First-principles data

hexagonal Hf2In (P63/mmc, hexagonal) / r2SCAN meta-GGA / bare Drude plasma energy: 3.90 eV / minimum unscreened plasma energy over polarizations: 3.02 eV / lowest plasmon excitation energy: 14.99 eV / solar absorptance at zero transmittance: 47 % / T_lum (film thickness 10 nm): 24 % / hyperbolic window width: 0.00 eV
rhombohedral Tb4HfAl15 (R-3m, rhombohedral) / r2SCAN meta-GGA / bare Drude plasma energy: 3.97 eV / minimum unscreened plasma energy over polarizations: 3.54 eV / lowest plasmon excitation energy: 15.34 eV / solar absorptance at zero transmittance: 38 % / T_lum (film thickness 10 nm): 16 % / hyperbolic window width: 0.00 eV
tetragonal CrNiPt2 (P4/mmm, tetragonal) / r2SCAN meta-GGA / bare Drude plasma energy: 5.33 eV / lowest plasmon excitation energy: 22.19 eV / solar absorptance at zero transmittance: 33 % / T_lum (film thickness 10 nm): 15 % / hyperbolic window width: 0.00 eV / ⟨ε2^inter⟩ (800–2500 nm): 50
tetragonal Y3Ru2Ag (P4/mmm, tetragonal) / r2SCAN meta-GGA / bare Drude plasma energy: 4.28 eV / minimum unscreened plasma energy over polarizations: 3.56 eV / lowest plasmon excitation energy: 11.54 eV / plasmonic quality factor −ε1/ε2 at 633 nm: 0.15 / solar absorptance at zero transmittance: 41 % / T_lum (film thickness 10 nm): 33 %
Sr2Rh2Si (C2/c) / r2SCAN meta-GGA / bare Drude plasma energy: 2.67 eV / minimum unscreened plasma energy over polarizations: 1.60 eV / lowest plasmon excitation energy: 10.87 eV / solar absorptance at zero transmittance: 48 % / T_lum (film thickness 10 nm): 31 % / hyperbolic window width: 0.00 eV
orthorhombic LaZnAl2 (Pnma, orthorhombic) / r2SCAN meta-GGA / bare Drude plasma energy: 3.61 eV / minimum unscreened plasma energy over polarizations: 3.23 eV / lowest plasmon excitation energy: 12.85 eV / solar absorptance at zero transmittance: 44 % / T_lum (film thickness 10 nm): 20 % / hyperbolic window width: 0.00 eV
CuGe2As3 (Imm2) / r2SCAN meta-GGA / bare Drude plasma energy: 1.88 eV / minimum unscreened plasma energy over polarizations: 1.00 eV / lowest plasmon excitation energy: 17.46 eV / solar absorptance at zero transmittance: 58 % / T_lum (film thickness 10 nm): 31 % / hyperbolic window width: 0.12 eV
monoclinic Ag5SnSe6 (C2/m, monoclinic) / r2SCAN meta-GGA / bare Drude plasma energy: 2.62 eV / minimum unscreened plasma energy over polarizations: 2.36 eV / lowest plasmon excitation energy: 15.49 eV / plasmonic quality factor −ε1/ε2 at 633 nm: 0.12 / solar absorptance at zero transmittance: 51 % / T_lum (film thickness 10 nm): 61 %
hexagonal SrIr4Ga6 (P-6m2, hexagonal) / r2SCAN meta-GGA / bare Drude plasma energy: 4.05 eV / minimum unscreened plasma energy over polarizations: 2.92 eV / lowest plasmon excitation energy: 15.04 eV / plasmonic quality factor −ε1/ε2 at 633 nm: 0.29 / solar absorptance at zero transmittance: 35 % / T_lum (film thickness 10 nm): 23 %
monoclinic Y3Au2Sn4 (C2/m, monoclinic) / r2SCAN meta-GGA / bare Drude plasma energy: 3.28 eV / minimum unscreened plasma energy over polarizations: 2.84 eV / lowest plasmon excitation energy: 13.04 eV / solar absorptance at zero transmittance: 47 % / T_lum (film thickness 10 nm): 26 % / hyperbolic window width: 0.00 eV
cubic BaAuAl (P213, cubic) / r2SCAN meta-GGA / bare Drude plasma energy: 1.92 eV / lowest plasmon excitation energy: 9.36 eV / plasmonic quality factor −ε1/ε2 at 633 nm: 0.10 / solar absorptance at zero transmittance: 45 % / T_lum (film thickness 10 nm): 27 % / ⟨ε2^inter⟩ (800–2500 nm): 29
tetragonal SrNb2Ir2 (I4/mmm, tetragonal) / r2SCAN meta-GGA / bare Drude plasma energy: 3.63 eV / minimum unscreened plasma energy over polarizations: 2.98 eV / lowest plasmon excitation energy: 13.82 eV / solar absorptance at zero transmittance: 50 % / T_lum (film thickness 10 nm): 29 % / hyperbolic window width: 0.00 eV
tetragonal SrNi2Cu4 (I4/mmm, tetragonal) / r2SCAN meta-GGA / bare Drude plasma energy: 3.66 eV / minimum unscreened plasma energy over polarizations: 2.97 eV / lowest plasmon excitation energy: 8.71 eV / plasmonic quality factor −ε1/ε2 at 633 nm: 0.24 / solar absorptance at zero transmittance: 39 % / T_lum (film thickness 10 nm): 25 %
orthorhombic TiCrCo (Imma, orthorhombic) / r2SCAN meta-GGA / bare Drude plasma energy: 3.44 eV / minimum unscreened plasma energy over polarizations: 3.38 eV / lowest plasmon excitation energy: 11.07 eV / solar absorptance at zero transmittance: 39 % / T_lum (film thickness 10 nm): 14 % / hyperbolic window width: 0.00 eV
tetragonal CaY2Sn2 (P4/mbm, tetragonal) / r2SCAN meta-GGA / bare Drude plasma energy: 1.97 eV / lowest plasmon excitation energy: 13.12 eV / solar absorptance at zero transmittance: 52 % / T_lum (film thickness 10 nm): 27 % / hyperbolic window width: 0.00 eV / ⟨ε2^inter⟩ (800–2500 nm): 21
HfNbSb (Pnma) / r2SCAN meta-GGA / bare Drude plasma energy: 3.15 eV / minimum unscreened plasma energy over polarizations: 2.73 eV / lowest plasmon excitation energy: 18.82 eV / solar absorptance at zero transmittance: 45 % / T_lum (film thickness 10 nm): 22 % / hyperbolic window width: 0.00 eV
La2Pt4AsP3 (P-4m2) / r2SCAN meta-GGA / bare Drude plasma energy: 3.99 eV / minimum unscreened plasma energy over polarizations: 2.83 eV / lowest plasmon excitation energy: 15.36 eV / solar absorptance at zero transmittance: 48 % / T_lum (film thickness 10 nm): 32 % / hyperbolic window width: 0.00 eV
orthorhombic LaNi5Si3 (Cmcm, orthorhombic) / r2SCAN meta-GGA / bare Drude plasma energy: 2.73 eV / minimum unscreened plasma energy over polarizations: 2.34 eV / lowest plasmon excitation energy: 15.97 eV / plasmonic quality factor −ε1/ε2 at 633 nm: 0.12 / solar absorptance at zero transmittance: 43 % / T_lum (film thickness 10 nm): 28 %
tetragonal FeNi2Ir (P4/mmm, tetragonal) / r2SCAN meta-GGA / bare Drude plasma energy: 5.66 eV / minimum unscreened plasma energy over polarizations: 5.55 eV / lowest plasmon excitation energy: 23.91 eV / plasmonic quality factor −ε1/ε2 at 633 nm: 0.20 / solar absorptance at zero transmittance: 32 % / T_lum (film thickness 10 nm): 13 %
trigonal YCu2AgP2 (P-3m1, trigonal) / r2SCAN meta-GGA / bare Drude plasma energy: 2.40 eV / minimum unscreened plasma energy over polarizations: 2.20 eV / lowest plasmon excitation energy: 0.57 eV / width of the transparent region above the plasmon frequency: 0.09 eV / solar absorptance at zero transmittance: 56 % / T_lum (film thickness 10 nm): 32 %
CrZn2Ga (P4/mmm) / r2SCAN meta-GGA / bare Drude plasma energy: 4.23 eV / lowest plasmon excitation energy: 14.61 eV / solar absorptance at zero transmittance: 43 % / T_lum (film thickness 10 nm): 14 % / ⟨ε2^inter⟩ (800–2500 nm): 27
Y3IrPd2Al3 (P-62m) / r2SCAN meta-GGA / bare Drude plasma energy: 3.43 eV / minimum unscreened plasma energy over polarizations: 2.78 eV / lowest plasmon excitation energy: 13.79 eV / plasmonic quality factor −ε1/ε2 at 633 nm: 0.09 / solar absorptance at zero transmittance: 42 % / T_lum (film thickness 10 nm): 34 %
orthorhombic ErRuSi (Pnma, orthorhombic) / r2SCAN meta-GGA / bare Drude plasma energy: 3.03 eV / minimum unscreened plasma energy over polarizations: 2.08 eV / lowest plasmon excitation energy: 17.89 eV / solar absorptance at zero transmittance: 49 % / T_lum (film thickness 10 nm): 27 % / hyperbolic window width: 0.00 eV
tetragonal BaPdGa3 (I4mm, tetragonal) / r2SCAN meta-GGA / bare Drude plasma energy: 5.26 eV / minimum unscreened plasma energy over polarizations: 4.31 eV / lowest plasmon excitation energy: 11.60 eV / plasmonic quality factor −ε1/ε2 at 633 nm: 0.97 / solar absorptance at zero transmittance: 33 % / T_lum (film thickness 10 nm): 32 %
orthorhombic ZrCu7Ga5 (Imm2, orthorhombic) / r2SCAN meta-GGA / bare Drude plasma energy: 4.75 eV / minimum unscreened plasma energy over polarizations: 4.36 eV / lowest plasmon excitation energy: 14.84 eV / plasmonic quality factor −ε1/ε2 at 633 nm: 0.23 / solar absorptance at zero transmittance: 36 % / T_lum (film thickness 10 nm): 24 %
Nd6Mg23C (Fm-3m) / r2SCAN meta-GGA / bare Drude plasma energy: 1.92 eV / lowest plasmon excitation energy: 11.19 eV / plasmonic quality factor −ε1/ε2 at 633 nm: 0.43 / solar absorptance at zero transmittance: 32 % / T_lum (film thickness 10 nm): 20 % / ⟨ε2^inter⟩ (800–2500 nm): 59
hexagonal ZrTiZn6 (P-6m2, hexagonal) / r2SCAN meta-GGA / bare Drude plasma energy: 3.87 eV / minimum unscreened plasma energy over polarizations: 3.62 eV / lowest plasmon excitation energy: 14.74 eV / plasmonic quality factor −ε1/ε2 at 633 nm: 0.03 / solar absorptance at zero transmittance: 44 % / T_lum (film thickness 10 nm): 27 %
tetragonal Hf2NiPtCu2Al2 (P-4m2, tetragonal) / r2SCAN meta-GGA / bare Drude plasma energy: 3.49 eV / lowest plasmon excitation energy: 16.20 eV / plasmonic quality factor −ε1/ε2 at 633 nm: 0.07 / solar absorptance at zero transmittance: 48 % / T_lum (film thickness 10 nm): 35 % / hyperbolic window width: 0.00 eV
orthorhombic AgGa3 (Pmm2, orthorhombic) / r2SCAN meta-GGA / bare Drude plasma energy: 8.15 eV / minimum unscreened plasma energy over polarizations: 6.12 eV / lowest plasmon excitation energy: 12.75 eV / plasmonic quality factor −ε1/ε2 at 633 nm: 0.73 / solar absorptance at zero transmittance: 19 % / T_lum (film thickness 10 nm): 9 %
monoclinic Sc4Mg5Ni2 (P2/m, monoclinic) / r2SCAN meta-GGA / bare Drude plasma energy: 3.36 eV / minimum unscreened plasma energy over polarizations: 3.06 eV / lowest plasmon excitation energy: 12.20 eV / plasmonic quality factor −ε1/ε2 at 633 nm: 0.48 / solar absorptance at zero transmittance: 35 % / T_lum (film thickness 10 nm): 33 %
tetragonal Au2Ga2Bi (I4/mmm, tetragonal) / r2SCAN meta-GGA / bare Drude plasma energy: 7.27 eV / minimum unscreened plasma energy over polarizations: 6.11 eV / lowest plasmon excitation energy: 11.76 eV / plasmonic quality factor −ε1/ε2 at 633 nm: 0.76 / solar absorptance at zero transmittance: 24 % / T_lum (film thickness 10 nm): 16 %
cubic GdYbCd2 (Fm-3m, cubic) / r2SCAN meta-GGA / bare Drude plasma energy: 2.86 eV / lowest plasmon excitation energy: 9.06 eV / plasmonic quality factor −ε1/ε2 at 633 nm: 0.02 / solar absorptance at zero transmittance: 42 % / T_lum (film thickness 10 nm): 29 % / ⟨ε2^inter⟩ (800–2500 nm): 32